Simulation summary

Within r²SCAN, interstitial H in amorphous Ga-Zn oxide (Ga:Zn = 1:1) (charge -1, with H bonded to Ga at 1.57 Å, Ga at 2.18 Å, and 2.40 Å from the nearest O) (remark: a learned potential made the glass; this method's wavenumbers just missed their lab check) is found to have a largest harmonic wavenumber of the hydrogen vibrations of 1892 cm^-1 and a Bader charge of H of -0.45 e.
polar Pca2₁ Hf0.5Zr0.5O2 containing Cr on 6.25% of cation sites together with compensating O-site vacancies on 1.56% of O sites (no applied stress, one SQS realization with cell contents Hf15Zr15Cr2O63) was studied in DFT-LDA (remark: not checked against measurements), where its polycrystalline bulk modulus in the Hill approximation equals 221 GPa and its isotropic aggregate shear modulus, (GV + GR)/2 equals 105 GPa.
Within PBEsol on r²SCAN geometries, Bi on Ti's site in amorphous Ti42C17N41 (mean over sites) (remark: not checked against measurements; a learned potential made the glass; sites were chosen for an easy hop of the host's atom) is found to have a hopping barrier to a neighbouring vacant Ti site of 0.67 eV.
the 1st intermediate of aq. Si-O cleavage by H3PO4 (SiF3-OSiH3, cluster model for SiO2) (3 further explicit waters, etchant at 1 mol/L, associative path; at this point: adduct) was studied in B3LYP-D4/C-PCM, where its d(Si–O) for the bond to the leaving group equals 1.640 Å.
Within RPBE, B19 WIr (remark: not checked against measurements) is found to have an a-axis ρ₀λ figure of merit in the constant-mean-free-path approximation of 7.02 ×10⁻¹⁶ Ω m², a ρλ along the b axis at constant λ of 7.05 ×10⁻¹⁶ Ω m², a ρλ along the c axis at constant λ of 9.54 ×10⁻¹⁶ Ω m² and a (ρ₀λ)_avg, average over transport directions, constant mean free path of 7.71 ×10⁻¹⁶ Ω m².
The reaction Si-H* + BuSH → Si-SBu* + H2 (BuSH = butanethiol) on H-terminated Si(100)-(2×1), one H per surface dimer atom (surface cell area 1.18 nm²) was studied in optB88-vdW//r²SCAN+rVV10 (remark: not checked against measurements), where its energy change of reaction from isolated reactants to adsorbed products equals -0.88 eV and its reaction energy including product desorption, relative to the separated reactants equals -0.88 eV.
the reactant complex of the gas-phase protolysis Ir(MeCp)(cod) + HCOOH → Ir(HCOO)(cod) + MeCpH (singlet; MeCpH: 1-methylcyclopentadiene, cod: 1,5-cyclooctadiene) was studied in PBE0-D3(BJ)//ωB97X-D3(BJ) (remark: not checked against measurements), where its enthalpy relative to the separated reactants at 298 K equals -36.8 kJ/mol.
Within r²SCAN, chlorine at the Σ13 (431)[-111] symmetric tilt boundary of face-centered cubic Cu (replacing the least crowded copper atom, one solute atom for every 0.98 nm²) (remark: this method missed its lab check) is found to have an impurity segregation energy with respect to the substitutional position in bulk Cu (negative = attractive) of -1.13 eV.
Within HSE, one added water molecule (whole or as two hydroxyls) in amorphous In-Ga oxide (In:Ga = 3:1) (at a site beside a void where it rests at charge 0 as two hydroxyls, with O bonded to In at 2.08 Å, In at 2.18 Å, and O bonded to Ga at 2.02 Å, In at 2.11 Å, Fermi level at the conduction band minimum, against water vapour) (remark: a learned potential made the glass; not checked against measurements, and a related check on crystals missed; without dispersion; one site in one model) is found to have a formation energy at charge 0 of -0.54 eV.
the gas-phase dissociative ionization e⁻ + nPrCOOH → CH3CH2CH2CO2⁺ (as loosely held pieces) + H + 2 e⁻ (parent molecule: butyric acid) was studied in PBE0-D3(BJ)//ωB97X-D3(BJ), where its thermodynamic energy threshold E_thr at 0 K equals 10.88 eV.
Within LAK on r²SCAN geometries, Bi-doped Ge (Fd-3m, 3.4×10²⁰ cm⁻³, 0.781 at.% substitutional Bi) (neutral dopants arranged periodically, fixed undoped r2SCAN cell, without spin-orbit interaction, Ec evaluated at L) (remark: not checked against measurements) is found to have a calculated undoped host band gap of 0.754 eV.
the conversion of adsorbed Ta(CH3)3Cl2 and adsorbed AlH2 into adsorbed Ta(CH3)3Cl and adsorbed AlH2Cl on Al-terminated Al3Ta(110) was studied in harmonic transition-state theory on RPBE//rev-vdW-DF2 (remark: the path may rise further; only an estimate, as no saddle converged), where its log10 kb (s⁻¹ per site, unit coverages) at 300 °C equals -3.2.
an intermediate of the gas-phase ligand exchange Ru(C2H5)Cp(CO)2 + AlH3 → RuH(C2H5)(CO)2 + AlH2Cp (singlet state, after bond formation but before bond cleavage) was studied in ωB97X-D3(BJ), where its d(Al–C) for the bond formed by the reaction equals 2.02 Å and its Mayer bond order of the new Al–C bond made by the reaction equals 1.07.
the hcp Ru(0001) / about 10 Å of melt-quenched W2C / hcp Ru(0001) junction (the lowest in energy of 3 small samples, listed from the bottom up, close-packed rows parallel) was studied in r²SCAN (remark: a learned potential made the glass; the film has reacted with the leads), where its mean Bader charge of the interlayer's W atoms equals 0.76 e and its mean Bader charge of the interlayer's C atoms equals -1.42 e.
One NO molecule in SiOCN (amorphous, 11 at% H, model formula Si40O40N18C10H14) (most stable site in a single supercell, center 3 Å from the nearest unperturbed host atom, shortest guest–host distance d(O–H) = 2.45 Å) was studied in PBE0-D3(BJ) on r²SCAN+rVV10 geometries (remark: not checked against measurements; the glass is a bond-switching model; the search can miss sites where the gas takes an electron or reacts), where its binding energy of the dissolved species in the host (free gas as zero, negative if bound) equals -0.31 eV.
An O atom (bonded to 1 In, 1 Ga and 1 Zn; 3.20 Å from the defect) at an O vacancy holding one H (charge +1; as H on metal; the missing O was bonded to 2 Ga and 1 Zn; nearest metals Ga at 1.8 Å, Zn at 2.1 Å, Ga at 2.3 Å, Zn at 2.9 Å and In at 3.2 Å) in non-crystalline In–Ga–Zn oxide with [In]:[Ga]:[Zn] = 2:1:2 was studied in r²SCAN (remark: such values missed their lab check; a learned potential made the glass), where its C_Q(¹⁷O) equals 4.05 MHz and its quadrupolar asymmetry parameter ηQ equals 0.81.